gas-phase reaction Hf(CH3O)(MeCp)2(CH3) + Si(NH2)4 → Hf(NHSi(NH2)3)(CH3O)(MeCp)(CH3) + MeCpH, second reactant: a molecular model of an amino group; surface modeled: silicon nitride; MeCpH: 1-methylcyclopentadiene / ωB97X-D3(BJ) (remark: the new group bends back onto the metal, which a surface may not allow) / Hf-N distance (new bond in the first product) 2.11 Å / Hf-N Mayer bond order (new bond in the first product) 0.91 / Hirshfeld charge on the Hf in the first product 0.62 e
gas-phase reaction Hf(CH3O)3Cp + Si(NH2)4 → Hf(CH3O)3(NH2) + Si(NH2)3(cyclo[CHCHCHCHCH]), second reactant: a molecular model of an amino group; surface modeled: silicon nitride / ωB97X-D3(BJ) / Hf-N distance (new bond in the first product) 2.06 Å / Hf-N Mayer bond order (new bond in the first product) 1.02 / Hirshfeld charge on the Hf in the first product 0.85 e / Si-C distance (new bond in the second product) 1.91 Å / Si-C Mayer bond order (new bond in the second product) 0.92 / Hirshfeld charge on the Si in the second product 0.45 e
gas-phase reaction HfI4 + Si(NH2)(OSiH3)3 → Hf(NH2)I3 + SiI(OSiH3)3, second reactant: a molecular model of an amino group on oxide; surface modeled: silicon oxynitride / ωB97X-D3(BJ) / Hf-N distance (new bond in the first product) 1.99 Å / Hf-N Mayer bond order (new bond in the first product) 1.26 / Hirshfeld charge on the Hf in the first product 0.51 e / Si-I distance (new bond in the second product) 2.43 Å / Si-I Mayer bond order (new bond in the second product) 1.07 / Hirshfeld charge on the Si at the reaction site in the second product 0.53 e
the gas-phase reaction Hf(N(CH3)2)4 + cyclo[NHSiH2NHSiH2] → Hf(NHSiH2NHSiH2N(CH3)2)(N(CH3)2)3, second reactant: a molecular model of a silazane ring of two Si; surface modeled: silicon nitride / ωB97X-D3(BJ) / Hf-N distance (reacting bond in the first reactant) 2.05 Å / Hf-N Mayer bond order (reacting bond in the first reactant) 1.04 / Hirshfeld charge on the Hf in the first reactant 0.70 e
the transition state in the aqueous cleavage of the Hf-N bond of Hf(OH)3-NHHf(OH)3 (a cluster model of the oxidised surface of a nitride of Hf) by OH⁻, 3 further explicit waters, etchant at 1 mol/L, hydrolysis; at this point: Hf-N breaks / B3LYP-D4/C-PCM / Hf-N distance (bond to the leaving group) 3.461 Å / magnitude of the imaginary frequency 62 cm-1
intermediate in the aqueous cleavage of the Hf-N bond of Hf(OH)3-NHHf(OH)3 (a cluster model of the oxidised surface of a nitride of Hf) by HCl, 3 further explicit waters, etchant at 1 mol/L, its parts already together, a path on which the metal first binds the new group; at this point: with the bond whole and a new group other than water on the metal / B3LYP-D4/C-PCM / Hf-N distance (bond to the leaving group) 2.254 Å / Hf-Cl distance (new bond) 2.564 Å / angle between the new bond and the bond to the leaving group 170 degrees
gas-phase reaction Hf(CH3O)3Cp + SiH3NHSiH3 → Hf(N(SiH3)2)(CH3O)2Cp + CH3OH, second reactant: a molecular model of an imide bridge; surface modeled: silicon nitride / ωB97X-D3(BJ) / Hf-N distance (new bond in the first product) 2.08 Å / Hf-N Mayer bond order (new bond in the first product) 0.83 / Hirshfeld charge on the Hf in the first product 0.71 e / H-O distance (new bond in the second product) 0.96 Å / H-O Mayer bond order (new bond in the second product) 0.98
gas-phase reaction HfCpCl3 + Si(NH2)4 → Hf(NHSi(NH2)3)Cl3 + CpH, second reactant: a molecular model of an amino group; surface modeled: silicon nitride / ωB97X-D3(BJ) (remark: the new group bends back onto the metal, which a surface may not allow) / Hf-N distance (new bond in the first product) 2.04 Å / Hf-N Mayer bond order (new bond in the first product) 1.06 / Hirshfeld charge on the Hf in the first product 0.63 e